First-principles data

Calculations on PtAgCu6 [P4/mmm] with r²SCAN+SOC (remark: doubtful) yield a density of states within about 0.2 eV of the Fermi energy of 0.265 states/eV per atom.
Calculations on TaMoIr2Co4 [Cmmm] with r2SCAN (remark: doubtful: it includes the strain energy of another functional's geometry) yield a formation energy per atom of -0.17 eV atom⁻¹.